Simulation summary

| formula | case | functional | S-As distance at the transition state (a bond that the reaction forms) [Å] | H-As distance at the transition state (a bond that the reaction forms) [Å] | S-H distance at the transition state (a bond that the reaction breaks) [Å] | lower bound on the transition state's imaginary frequency [cm-1] |
|---|---|---|---|---|---|---|
| bare (001) face of GaAs with the β-type centered (4×4) reconstruction | reaction H2S(g) → SH* + H* (dissociative adsorption) at the two atoms of one dimer (bare As and bare As), the dimer is the middle one of its block, 1.28 nm² cell | r²SCAN+rVV10 | 2.68 | 1.58 | 2.11 | 572 |